DFT results

| formula | system | theory | remark | solution energy E_sol (gas-phase reference, negative = bound) [eV] |
|---|---|---|---|---|
| amorphous SiO2 structure of typical density obtained via bond-switching moves | one triplet O2 molecule, lowest-energy solute site in one amorphous cell, centred 3.15 Å from the nearest atom of the solute-free host, minimum solute–host separation r(O–O) = 3.14 Å | r2SCAN on r2SCAN+rVV10 geometries | not checked against measurements; the glass is a bond-switching model; the search can miss sites where the gas takes an electron or reacts | -0.10 |